Simulation summary

O-deficient t-ZrO2 (P42/nmc) with 1.56% of O sites vacant and uncompensated, Zr32O63 cell, energetically most favorable orientation of this phase when held to the polar phase's (111) plane at 0% equibiaxial strain by r2SCAN+rVV10 (remark: this method missed its lab check) => energy difference from the polar Pca2_1 film, E − E_film(Pca2_1) 24.8 meV per formula unit
antipolar o-Hf0.5Zr0.5O2 (Pbca) with 12.5% Ga cation substitution compensated by 3.12% vacancies on the O sublattice, film constrained in plane to the (111) net of the polar phase, biaxially strained by 0%, own lowest-energy orientation, alloy modeled by one Hf14Zr14Ga4O62 SQS by r2SCAN+rVV10 (remark: not checked against measurements) => energy difference from the polar Pca2_1 film, E − E_film(Pca2_1) 19.5 meV per formula unit
P21/c Hf0.5Zr0.5O2 with 3.12% of the cations replaced by Ba, charge-balanced by O vacancies at 1.56% site concentration, film constrained in plane to the (001) net of the polar phase, biaxially strained by -2%, own lowest-energy orientation, alloy modeled by one Zr16Hf15BaO63 SQS by PBEsol (remark: not checked against measurements) => energy difference from the polar Pca2_1 film, E − E_film(Pca2_1) -29.4 meV per formula unit
monoclinic (P21/c) Hf0.5Zr0.5O2 with Y on 6.25% of the cation sites and Ta on 6.25% of the cation sites, clamped to the polar phase's (001) plane at +2% biaxial strain, in its own lowest orientation, one quasi-random Hf14Zr14Y2Ta2O64 cell by r²SCAN (remark: not checked against measurements) => energy difference from the polar Pca2_1 film, E − E_film(Pca2_1) -80.2 meV per formula unit
P21/c-Hf0.5Zr0.5O2, film constrained in plane to the (101) net of the polar phase, biaxially strained by -3%, own lowest-energy orientation, alloy modeled by one Hf16Zr16O64 SQS by PBEsol (remark: not checked against measurements; the monoclinic phase is strongly distorted) => energy difference from the polar Pca2_1 film, E − E_film(Pca2_1) -13.1 meV per formula unit
P42/nmc tetragonal HfO2, Gd on 6.25% of cation sites, compensating O vacancies on 1.56% of O sites, film constrained in plane to the (001) net of the polar phase, biaxially strained by -1%, own lowest-energy orientation, alloy modeled by one Hf30Gd2O63 SQS by HSE06 on r2SCAN+rVV10 geometries (remark: the same calculation in r2SCAN+rVV10 missed its lab check; the tetragonal cell is distorted, and is tetragonal only on average) => energy difference from the polar Pca2_1 film, E − E_film(Pca2_1) 36.0 meV per formula unit
P21/c HfO2 with 6.25% of the cations replaced by La, charge-balanced by O vacancies at 1.56% site concentration, film constrained in plane to the (001) net of the polar phase, biaxially strained by -3%, own lowest-energy orientation, alloy modeled by one Hf30La2O63 SQS by r²SCAN (remark: not checked against measurements) => energy difference from the polar Pca2_1 film, E − E_film(Pca2_1) -22.2 meV per formula unit
antipolar orthorhombic (Pbca) Hf0.5Zr0.5O2 with Sr on 3.12% of the cation sites and compensating vacancies on 1.56% of the O sites, clamped to the polar phase's (111) plane at +1% biaxial strain, in its own lowest orientation, one quasi-random Zr16Hf15SrO63 cell by r2SCAN+rVV10 (remark: not checked against measurements) => energy difference from the polar Pca2_1 film, E − E_film(Pca2_1) -10.7 meV per formula unit